Calculations on the C_Si defect 4.4 Å beneath the Co/Si-terminated (100) surface of CoSi with RPBE on rescaled rev-vdW-DF2 geometries (remark: the same calculation in rev-vdW-DF2 missed its lab check on pure metals; the clean slab may be magnetic) yield a substitution energy (C taken from gaseous CH4 minus 2 H2, Si returned to solid Si) of 5.16 eV.
Calculations on a stack of orthorhombic Hf0.5Zr0.5O2 between W(001) electrodes (interface-2) with GGA-PBEsol (remark: one small model of the interface; the same calculation in HSE06 failed its lab check) yield an electron barrier from the Fermi level to the oxide's CBM of 1.04 eV.
With PBE0-D3(BJ)//ωB97X-D3(BJ), we obtain for the gas-phase dissociative ionization e⁻ + Ru(dmbd)(CO)2 → Ru(dmbd)(CO)⁺ + CO + 2 e⁻ (dmbd: 2,3-dimethylbutadiene) (remark: not checked against measurements) a thermochemical threshold energy at 0 K of 8.70 eV.
Calculations on the etch step (*Si)3Si• + HBr(g) → (*Si)3SiBr + H(g) (the dangling bond taking Br from HBr) on Si(111) with one F on each top Si atom (1.15 nm^2 surface supercell) with transition-state theory on HSE06-D3(BJ)//r2SCAN+rVV10 with a CCSD(T) cluster correction (remark: this method missed its lab check on barriers; semilocal DFT tends to lower or remove radicals' barriers) yield a log10 of the rate of crossing the barrier in s⁻¹ (from the gas at 1 Torr, per free site, 25 °C) of -3.3, a log10 of the rate of crossing the barrier in s⁻¹ (from the gas at 1 Torr, per free site, 250 °C) of -0.1, a log10 of the rate of crossing the barrier in s⁻¹ (from the gas at 1 Torr, per free site, 600 °C) of 1.8, a log10 of the rate constant of crossing the barrier in s⁻¹ (from the adsorbed state, 25 °C) of 2.2, a log10 of the rate constant of crossing the barrier in s⁻¹ (from the adsorbed state, 250 °C) of 6.9 and a log10 of the rate constant of crossing the barrier in s⁻¹ (from the adsorbed state, 600 °C) of 9.5.